According to scalar-relativistic ωB97M-V, an isolated neutral Rb–Rh atom pair (lowest electronic state found, head-on collision, by centre-of-mass energy) (remark: not checked against measurements) has a distance of closest approach (at 1000 eV) of 0.659 Å and a distance of closest approach (at 3000 eV) of 0.469 Å. According to r2SCAN ΔSCF on HSE06 geometries, a Ga atom (bonded to 4 N at 1.89 to 2.34 Å and 1 H at 1.94 Å; bonded to the added H; 3.4 Å into the Al0.25Ga0.75N from the interface at the Ga face (0001) of GaN) at interstitial H (charge +1; 5.4 Å into the Al0.25Ga0.75N from the interface at the Ga face (0001) of GaN) in a stack of pseudomorphic Al0.25Ga0.75N on GaN(0001) (remark: atoms' shifts narrowly missed their lab check; one small model of the interface; the alloy is an ordered stand-in; includes this model's interface dipole) has a core-level Ga 2p binding-energy shift (relative to the mean line inside the GaN without the defect) of 1.20 eV. At the LAK ΔSCF on r2SCAN geometries level, an In atom (neighbours O at 2.10, 2.16, 2.17 and 2.21 Å; H at 1.81 Å; nearest metal In at 3.26 Å; 1.81 Å from the defect) at an O vacancy holding two H (charge 0; as two H on metals; the missing O was bonded to 2 In, 1 Ga and 1 Zn; nearest metals Zn at 1.9 Å, Ga at 2.1 Å, In at 2.5 Å, In at 3.1 Å and In at 3.6 Å) in amorphous In-Ga-Zn-O (In:Ga:Zn = 3:2:1) (remark: not checked against measurements; a learned potential made the glass) shows a core-level In 3d binding-energy shift (relative to its element's mean in the defect-free film) of -0.23 eV. At the rev-vdW-DF2 level, the (101) surface of WSi2 in I4/mmm (outer planes as cut: W/Si/Si/W at depths of 0.0/1.0/2.0/3.0 Å, axes: 3.2 × 3.2 × 7.9 Å) (remark: not checked against measurements) shows a work function of 4.24 eV. In experiments on WSi2 (I4/mmm), the work function is 4.7 eV (approximate mid-value of reported values). According to r2SCAN, an O atom (bonded to 2 In and 2 Ga; 2.70 Å from the defect) at interstitial H (charge +1; as a hydroxyl; nearest metals Ga at 2.4 Å, In at 2.5 Å, Ga at 2.6 Å, In at 2.7 Å and Ga at 2.8 Å) in amorphous In-Ga mixed oxide with a molar In-to-Ga ratio of 1:2 (remark: such values missed their lab check; a learned potential made the glass) has a quadrupole coupling C_Q of ¹⁷O of -2.68 MHz and a field-gradient asymmetry η of 0.57. According to B2GP-PLYP-D3(BJ)//ωB97X-D3(BJ), the gas-phase dissociation BCl2(SMe) → BCl2 + SMe (remark: not checked against measurements) has a bond dissociation energy at 0 K of 4.39 eV. At the r2SCAN with HSE06 band edges level, Mn in an interstitial position in diamond cubic silicon in Fd$\bar{3}$m (in the growth that favours it most, with chemical potentials relative to the elements of -0.83 eV for Mn) (remark: a lower state may be missing) shows a formation energy with Fermi level at valence band top (charge +2) of 1.36 eV, a formation energy with Fermi level at valence band top (charge +1) of 1.63 eV, a formation energy with Fermi level at valence band top (charge 0) of 2.39 eV, a formation energy with Fermi level at valence band top (charge -1) of 3.60 eV and a formation energy with Fermi level in mid gap of 2.20 eV. According to r2SCAN, a Ga atom (bonded to 4 O; 3.34 Å from the defect) at interstitial H (charge -1; as a hydroxyl; nearest metals Zn at 2.4 Å, In at 2.6 Å, In at 3.0 Å, Ga at 3.2 Å and Ga at 3.2 Å) in amorphous InGaZnO4 of low density (5.24 g/cm³) (remark: not checked against measurements; a learned potential made the glass; metals trap two of the electrons, and in HSE06 such forms are almost never as stable as charge +1; includes a lasting rearrangement of the glass; without the cell's charged background, about 0.2 eV higher per unit of positive charge; with the core hole its sign may differ) has an initial-state Ga 1s binding-energy shift (relative to its element's mean in the defect-free film) of 0.06 eV and an initial-state Ga 1s binding-energy shift (relative to the same atom without the defect) of 0.12 eV.